Computed values

When a vacancy of Ga next to a vacancy of P in zinc-blende GaP in F-43m (charge -3, spin 1/2, about Cs symmetry, nucleus: P with 4 Ga at 2.34 to 2.42 Å, 5.77 Å from the atom with the most spin, mean of 2 alike) is calculated with DD-PBE0 on HSE06 geometries (remark: the isotropic part lacks core polarization), the ³¹P Fermi contact hyperfine constant is 123 MHz and the b(³¹P) (A∥ = a + 2b) is 9.70 MHz.